Cl/Si(001)-(2×1), Cl-covered everywhere but the reaction site, reaction AsCl3(g) → AsCl2* + Cl* (dissociative adsorption) at the two atoms of one dimer (bare Si and bare Si), in-plane supercell area 2.36 nm²
functional: RPBE//r2SCAN+rVV10
remark: not checked against measurements
reaction energy relative to the separated reactants: -1.43 eV

InGaZnO4 [P2/m], Pt on Ga's site, Ga and Zn ordered in rows, charge 0, spin 1/2, about Cs symmetry, nucleus: O with 1 Ga at 1.83 Å, 1 Zn at 2.01 Å and 1 Pt at 2.02 Å, 2.02 Å from the atom with the most spin, mean of 2 alike
functional: DD-PBE0 on HSE06 geometries
isotropic ¹⁷O HFCC: -4.35 MHz
A_dip(¹⁷O) (A∥ = A_iso + 2A_dip): -7.92 MHz
electric quadrupole interaction constant eQV_zz/h of O-17: 5.99 MHz
local spin population from Voronoi analysis: 0.045 electrons

B32 LiZn, at the r2SCAN equilibrium geometry
functional: LAK + Boltzmann transport with a constant mean free path
remark: not checked against measurements
three-axis average of the transverse orbital MR at a field-mean free path product of 100 T nm: 0.45 %
three-axis average of the transverse orbital MR at a field-mean free path product of 1000 T nm: 17 %
longitudinal orbital MR ratio [ρ(B) − ρ(0)]/ρ(0) at Bℓ = 100 T nm, three-axis mean: 0.28 %
longitudinal orbital MR ratio [ρ(B) − ρ(0)]/ρ(0) at Bℓ = 1000 T nm, three-axis mean: 8.8 %

interstitial chlorine in amorphous indium zinc oxide (In:Zn = 2:1), charge -1, as a chloride ion, with Cl bonded to Zn at 2.60 Å, In at 2.62 Å, In at 2.86 Å
functional: r²SCAN
remark: a learned potential made the glass
wavenumber of the highest harmonic normal mode of the defect in a frozen host: 223 cm-1
q_Bader of that Cl: -0.70 e